DFT results

pristine TiN(100), surface Ti atom (bonded to 5 N, and to Cl of the adsorbate; 0.1 Å below the adsorbate-free surface's top heavy atom; one of 5 alike) beside the adsorbed product of the step SiCl3* → SiCl2* + Cl* (earlier: Si2Cl6 dissociates at its bond to SiCl3; SiCl3 = trichlorosilyl), θ = 0.86 nm⁻²
functional: r²SCAN ΔSCF on r²SCAN+rVV10 geometries
remark: its lab check passed, but had no case like this; the program warned about the relaxation's electronic state; its calibration, in a metal, may not carry over; the product may have lower forms
BE(Ti 2p3/2) relative to the Fermi edge with single-line experimental calibration: 454.89 eV

pristine C54 TiSi2(001), surface Ti atom (bonded to 7 Si, and to Cl of the adsorbate; 0.1 Å above the adsorbate-free surface's top heavy atom) beside reacted AlMeCl2 (inserted into a surface bond), θ = 0.64 nm⁻²
functional: r²SCAN ΔSCF on r²SCAN+rVV10 geometries
remark: its lab check passed, but had no case like this; the thin slab distorts; the surface is metastable, as it has a lower form; its calibration, in a metal, may not carry over; other products may be lower
BE(Ti 2p3/2) relative to the Fermi edge with single-line experimental calibration: 454.03 eV

hydroxylated anatase TiO2(001), with 4.7 terminal OH per nm², surface Ti atom (bonded to 5 O, and to O of the adsorbate; 1.5 Å below the adsorbate-free surface's top heavy atom) beside the adsorbed product of the step O-H* + Ti(OMe)4 → O-Ti(OMe)3* + MeOH, coverage 0.78 per nm²
functional: PBEsol ΔSCF on r²SCAN+rVV10 geometries
remark: its lab check passed, but had no case like this; the real surface's full reconstruction is left out; its calibration, in a metal, may not carry over; the product may have lower forms; less sure for a transition metal in a compound
Ti 2p3/2 BE (vs. E_vac of the adsorbate-free surface, one-point calibration to experiment): 462.93 eV

bare Ti(0001), surface Ti atom (bonded to 9 Ti, and to S of the adsorbate; 0.2 Å above the adsorbate-free surface's top heavy atom; one of 2 alike) beside reacted EtSH (split into C2H5S (on Ti) and H (on Ti)), coverage 0.84 per nm²
functional: r²SCAN ΔSCF on r²SCAN+rVV10 geometries
remark: its lab check passed, but had no case like this; other products may be lower
BE(Ti 2p3/2) relative to the Fermi edge with single-line experimental calibration: 453.82 eV
Ti 2p3/2 CLS relative to the substrate component: 0.09 eV
initial-state contribution to the Ti 2p3/2 core-level shift relative to the substrate peak: 0.30 eV
final-state contribution to the Ti 2p3/2 core-level shift relative to the substrate peak: -0.21 eV

bare Pt(111), Ti atom (in Cl2Ti; bonded to 2 Cl, and to 4 Pt of the surface) of the adsorbed product of the step TiCl3* → TiCl2* + Cl* (earlier: TiCl4 dissociates at its bond to Cl), coverage 0.94 per nm²
functional: r²SCAN ΔSCF on r²SCAN+rVV10 geometries
remark: its lab check passed, but had no case like this; the program warned about the relaxation's electronic state; its calibration, in a metal, may not carry over; the product may have lower forms; less sure for a transition metal in a compound
BE(Ti 2p3/2) relative to the Fermi edge with single-line experimental calibration: 455.19 eV

clean CoSi2(111) with the surface stacking sequence Si/Co/Si, Ti atom (in I3Ti; bonded to 3 I, and to 4 Si and 3 Co of the surface) of reacted TiI4 (split into I3Ti (on Co and Si) and I (on Co and Si)), θ = 0.91 nm⁻²
functional: r²SCAN ΔSCF on r²SCAN+rVV10 geometries
remark: its lab check passed, but had no case like this; its calibration, in a metal, may not carry over; other products may be lower; less sure for a transition metal in a compound
BE(Ti 2p3/2) relative to the Fermi edge with single-line experimental calibration: 454.30 eV

(010)-oriented monoclinic HfO2 between two (001)-oriented TiN electrodes with O added at an areal density of 7.5 nm⁻², Ti atom (bonded to 5 N at 2.08 to 2.17 Å and 1 O at 2.09 Å; bonded to the added O; 4.4 Å into the electrode from the electrode's other outer plane) at interstitial O (2.4 Å into the electrode from the electrode's outer plane) in a stack
functional: r²SCAN ΔSCF
remark: atoms' shifts narrowly missed their lab check; one small model of the interface; includes a wider rearrangement of the stack
Ti 2p3/2 XPS peak position in binding energy (E_F = 0, calibrated to one measured peak): 455.13 eV
Ti 2p binding energy shift with respect to the average peak position within the electrode without the defect: -0.01 eV

hydroxylated monoclinic HfO2(-111), with 2.3 terminal OH and 2.3 bridging OH per nm², Ti atom (in C6H15O3Ti; bonded to 3 O, and to 2 O of the surface) of the adsorbed product of the step O-Ti(OiPr)3* + H2O → O-Ti(OH)(OiPr)2* + iPrOH (earlier: Ti(OiPr)4 binds at O-H and loses OiPr as iPrOH), coverage 0.76 per nm²
functional: HSE06 ΔSCF on r²SCAN+rVV10 geometries
remark: its lab check passed, but had no case like this; its calibration, in a metal, may not carry over; the product may have lower forms; less sure for a transition metal in a compound
Ti 2p3/2 BE (vs. E_vac of the adsorbate-free surface, one-point calibration to experiment): 462.69 eV

clean Cu(111), Ti atom (bonded to 4 N, and to Cu of the surface) of intact adsorbed Ti(NMe2)4, θ = 0.67 nm⁻²
functional: PBEsol ΔSCF on r²SCAN+rVV10 geometries
remark: its lab check passed, but had no case like this; its calibration, in a metal, may not carry over; less sure for a transition metal in a compound
BE(Ti 2p3/2) relative to the Fermi edge with single-line experimental calibration: 455.34 eV

clean Mo(110), Ti atom (in I3Ti; bonded to 3 I, and to 4 Mo of the surface) of reacted TiI4 (split into I3Ti (on Mo) and I (on Mo)), θ = 0.89 nm⁻²
functional: PBEsol ΔSCF on r²SCAN+rVV10 geometries
remark: its lab check passed, but had no case like this; its calibration, in a metal, may not carry over; other products may be lower; less sure for a transition metal in a compound
BE(Ti 2p3/2) relative to the Fermi edge with single-line experimental calibration: 453.74 eV

amorphous Al2O3 between TiN(001) electrodes, Ti atom (bonded to 5 N at 2.02 to 2.21 Å; 2.2 Å from the defect's centre; in the electrode's outer plane) at an O vacancy (2.2 Å into the amorphous Al2O3 from the electrode's outer plane) in a stack
functional: LAK ΔSCF on r²SCAN geometries
remark: atoms' shifts narrowly missed their lab check; one small model of the interface; the stack has a lower, rebuilt form
Ti 2p3/2 XPS peak position in binding energy (E_F = 0, calibrated to one measured peak): 455.09 eV
Ti 2p binding energy shift with respect to the average peak position within the electrode without the defect: 0.04 eV

amorphous ZrO2 between TiN(001) electrodes with 5.2 more O per nm², Ti atom (bonded to 5 N at 2.06 to 2.15 Å and 1 O at 2.15 Å; bonded to the added O; 2.2 Å into the electrode from the electrode's outer plane) at interstitial O (2.3 Å into the electrode from the electrode's outer plane) in a stack
functional: PBEsol ΔSCF on r²SCAN geometries
remark: atoms' shifts narrowly missed their lab check; one small model of the interface; includes a wider rearrangement of the stack; atoms move off their sites
Ti 2p3/2 XPS peak position in binding energy (E_F = 0, calibrated to one measured peak): 455.75 eV
Ti 2p binding energy shift with respect to the average peak position within the electrode without the defect: 0.22 eV
Ti 2p core-level shift in the initial-state approximation, relative to the average for atoms inside the electrode in the absence of the defect: 0.32 eV
contribution of final-state effects to the titanium 2p XPS shift from the mean peak position inside the electrode of the defect-free system: -0.10 eV